a-InGaZnO (In:Ga:Zn = 2:1:2), O atom (neighbours Ga at 1.88 Å (which has 4 O), Ga at 1.90 Å (4 O), Zn at 2.04 Å (4 O), In at 2.29 Å (5 O)), defect-free, melt-quenched sample 5, broadened by 1 eV, energy scale aligned to the experimental peak of ZnO | LAK with a full core hole on r²SCAN geometries (remark: such values missed their lab check; a learned potential made the glass) | X-ray absorption onset E_onset at the O K edge (0.25 Mb criterion) 532.87 eV | O K-edge XAS intensity-weighted average energy (IWAE, 528–548 eV) 538.87 eV | position of the 1st of 2 absorption peaks at the O K edge 535.4 eV | energy of the 2nd of 2 maxima in the oxygen K-edge X-ray absorption spectrum 537.4 eV
amorphous Ga-Zn-O with Ga:Zn = 1:1, O atom (neighbours Zn at 1.82 Å (which has 3 O), Zn at 1.86 Å (4 O), Zn at 1.97 Å (4 O); 3.28 Å from the defect) at an O vacancy (charge 0; the missing O was bonded to 2 Ga and 2 Zn; nearest metals Ga at 1.4 Å, Ga at 1.6 Å, Zn at 2.3 Å, Zn at 2.8 Å and Zn at 2.9 Å), 1 eV line broadening, absolute energy scale set by the measured peak of ZnO | LAK with a full core hole on r²SCAN geometries (remark: such values missed their lab check; a learned potential made the glass) | X-ray absorption onset E_onset at the O K edge (0.25 Mb criterion) 531.15 eV | O K-edge XAS intensity-weighted average energy (IWAE, 528–548 eV) 538.61 eV | position of the 1st of 2 absorption peaks at the O K edge 536.9 eV | energy of the 2nd of 2 maxima in the oxygen K-edge X-ray absorption spectrum 545.1 eV
a-InGaZnO (In:Ga:Zn = 1:4:1), O atom (neighbours Ga at 1.85 Å (which has 4 O), Zn at 2.01 Å (4 O), In at 2.13 Å (6 O), Zn at 2.28 Å (4 O)), defect-free, melt-quenched sample 1, broadened by 1 eV, energy scale aligned to the experimental peak of ZnO | r²SCAN with a full core hole (remark: such values missed their lab check; a learned potential made the glass) | X-ray absorption onset E_onset at the O K edge (0.25 Mb criterion) 532.28 eV | O K-edge XAS intensity-weighted average energy (IWAE, 528–548 eV) 538.66 eV | position of the 1st of 3 absorption peaks at the O K edge 533.9 eV | energy of the 2nd of 3 maxima in the oxygen K-edge X-ray absorption spectrum 536.1 eV | energy position of peak 3 of 3 in the O K-edge absorption spectrum 540.7 eV
low-density amorphous structure of InGaZnO4 at 5.53 grams per cubic centimetre, O atom (neighbours Ga at 1.91 Å (which has 5 O), Zn at 1.97 Å (4 O), Zn at 2.13 Å (4 O), In at 2.15 Å (5 O)), defect-free, melt-quenched sample 5, broadened by 1 eV, energy scale aligned to the experimental peak of ZnO | r²SCAN with half a core hole (remark: such values missed their lab check; a learned potential made the glass) | X-ray absorption onset E_onset at the O K edge (0.25 Mb criterion) 532.16 eV | O K-edge XAS intensity-weighted average energy (IWAE, 528–548 eV) 538.71 eV | position of the 1st of 2 absorption peaks at the O K edge 535.3 eV | energy of the 2nd of 2 maxima in the oxygen K-edge X-ray absorption spectrum 536.9 eV
amorphous Ga-Zn oxide (Ga:Zn = 5:1), O atom (neighbours Ga at 1.82 Å (which has 4 O), Ga at 1.83 Å (4 O), Zn at 2.11 Å (5 O); 2.65 Å from the defect) at an O vacancy (charge +2; the missing O was bonded to 3 Ga; nearest metals Ga at 2.3 Å, Ga at 2.3 Å, Ga at 2.6 Å, Ga at 2.8 Å and Ga at 3.5 Å), 1 eV broadening, energy scale calibrated to ZnO's measured peak | r²SCAN with a full core hole (remark: such values missed their lab check; a learned potential made the glass) | X-ray absorption onset E_onset at the O K edge (0.25 Mb criterion) 532.22 eV | O K-edge XAS intensity-weighted average energy (IWAE, 528–548 eV) 538.64 eV | position of the 1st of 2 absorption peaks at the O K edge 534.0 eV | energy of the 2nd of 2 maxima in the oxygen K-edge X-ray absorption spectrum 541.6 eV
glassy Ga2O3, O atom (neighbours Ga at 1.82 Å (which has 4 O), Ga at 1.84 Å (5 O), Ga at 2.34 Å (4 O); 2.8 Å from the defect) at an O vacancy (charge 0; the missing O was bonded to 3 Ga; nearest metals Ga at 1.7 Å, Ga at 1.7 Å, Ga at 2.1 Å, Ga at 3.1 Å and Ga at 3.2 Å), 1 eV line broadening, absolute energy scale set by the measured peak of ZnO | r²SCAN with a full core hole (remark: such values missed their lab check; a learned potential made the glass) | X-ray absorption onset E_onset at the O K edge (0.25 Mb criterion) 532.05 eV | O K-edge XAS intensity-weighted average energy (IWAE, 528–548 eV) 538.27 eV | position of the 1st of 3 absorption peaks at the O K edge 534.0 eV | energy of the 2nd of 3 maxima in the oxygen K-edge X-ray absorption spectrum 537.3 eV | energy position of peak 3 of 3 in the O K-edge absorption spectrum 540.0 eV
amorphous In-Zn-O with In:Zn = 1:2, O atom (neighbours In at 2.13 Å (which has 6 O), In at 2.17 Å (5 O), In at 2.27 Å (6 O), In at 2.27 Å (6 O)), defect-free, melt-quenched sample 3, broadened by 1 eV, energy scale aligned to the experimental peak of ZnO | r²SCAN with half a core hole (remark: such values missed their lab check; a learned potential made the glass) | X-ray absorption onset E_onset at the O K edge (0.25 Mb criterion) 531.13 eV | O K-edge XAS intensity-weighted average energy (IWAE, 528–548 eV) 538.35 eV | position of the 1st of 2 absorption peaks at the O K edge 533.1 eV | energy of the 2nd of 2 maxima in the oxygen K-edge X-ray absorption spectrum 538.5 eV
amorphous In-Ga-O with In:Ga = 1:2, O atom (neighbours Ga at 1.80 Å (which has 4 O), Ga at 1.83 Å (4 O), In at 2.22 Å (4 O); 3.0 Å from the defect) at an O vacancy (charge 0; the missing O was bonded to 1 In and 3 Ga; nearest metals In at 1.8 Å, Ga at 1.9 Å, Ga at 2.3 Å, Ga at 2.3 Å and Ga at 3.2 Å), 1 eV line broadening, absolute energy scale set by the measured peak of ZnO | LAK with a full core hole on r²SCAN geometries (remark: such values missed their lab check; a learned potential made the glass) | X-ray absorption onset E_onset at the O K edge (0.25 Mb criterion) 532.12 eV | O K-edge XAS intensity-weighted average energy (IWAE, 528–548 eV) 538.99 eV | position of the 1st of 4 absorption peaks at the O K edge 534.3 eV | energy of the 2nd of 4 maxima in the oxygen K-edge X-ray absorption spectrum 536.6 eV | energy position of peak 3 of 4 in the O K-edge absorption spectrum 541.2 eV | O K-edge XAS peak position (4th of 4 peaks) 547.2 eV
a-InGaZnO (In:Ga:Zn = 3:1:1), O atom (of a hydroxyl; neighbours In at 2.21 Å (which has 6 O), In at 2.23 Å (6 O), In at 2.29 Å (6 O); H at 0.972 Å; 0.97 Å from the defect) at interstitial H (charge +1; as a hydroxyl; nearest metals In at 2.6 Å, In at 2.6 Å, In at 2.6 Å, Ga at 2.7 Å and In at 2.8 Å), 1 eV line broadening, absolute energy scale set by the measured peak of ZnO | r²SCAN with half a core hole (remark: such values missed their lab check; a learned potential made the glass; includes a lasting rearrangement of the glass) | X-ray absorption onset E_onset at the O K edge (0.25 Mb criterion) 533.79 eV | O K-edge XAS intensity-weighted average energy (IWAE, 528–548 eV) 539.73 eV | position of the 1st of 2 absorption peaks at the O K edge 537.2 eV | energy of the 2nd of 2 maxima in the oxygen K-edge X-ray absorption spectrum 540.5 eV
amorphous Ga-Zn oxide (Ga:Zn = 2:1), mean spectrum of 8 random O atoms, defect-free, quenched sample 1, 1 eV broadening, energy scale calibrated to ZnO's measured peak | r²SCAN with a full core hole (remark: such values missed their lab check; a learned potential made the glass) | X-ray absorption onset E_onset at the O K edge (0.25 Mb criterion) 532.80 eV | O K-edge XAS intensity-weighted average energy (IWAE, 528–548 eV) 538.79 eV | energy position E_max of the only O K-edge XAS maximum 534.9 eV
amorphous In-Ga-Zn oxide (In:Ga:Zn = 10:1:1), O atom (neighbours In at 2.13 Å (which has 5 O), In at 2.14 Å (5 O), In at 2.29 Å (5 O), In at 2.29 Å (5 O); 2.79 Å from the defect) at an O vacancy (charge +2; the missing O was bonded to 3 In and 1 Zn; nearest metals In at 2.0 Å, Zn at 2.2 Å, In at 2.2 Å, In at 2.9 Å and Zn at 3.1 Å), 1 eV broadening, energy scale calibrated to ZnO's measured peak | r²SCAN with half a core hole (remark: such values missed their lab check; a learned potential made the glass; includes a lasting rearrangement of the glass) | X-ray absorption onset E_onset at the O K edge (0.25 Mb criterion) 531.50 eV | O K-edge XAS intensity-weighted average energy (IWAE, 528–548 eV) 538.19 eV | position of the 1st of 3 absorption peaks at the O K edge 533.5 eV | energy of the 2nd of 3 maxima in the oxygen K-edge X-ray absorption spectrum 536.6 eV | energy position of peak 3 of 3 in the O K-edge absorption spectrum 540.2 eV
a-InGaZnO (In:Ga:Zn = 3:2:1), O atom (neighbours Ga at 1.85 Å (which has 4 O), Zn at 1.86 Å (4 O), In at 2.06 Å (5 O); 2.32 Å from the defect) at an O vacancy (charge +2; the missing O was bonded to 1 In, 2 Ga and 1 Zn; nearest metals In at 2.3 Å, Zn at 2.4 Å, Ga at 2.6 Å, Ga at 2.7 Å and Ga at 3.1 Å), 1 eV line broadening, absolute energy scale set by the measured peak of ZnO | LAK with a full core hole on r²SCAN geometries (remark: such values missed their lab check; a learned potential made the glass) | X-ray absorption onset E_onset at the O K edge (0.25 Mb criterion) 532.15 eV | O K-edge XAS intensity-weighted average energy (IWAE, 528–548 eV) 538.54 eV | position of the 1st of 2 absorption peaks at the O K edge 535.7 eV | energy of the 2nd of 2 maxima in the oxygen K-edge X-ray absorption spectrum 537.1 eV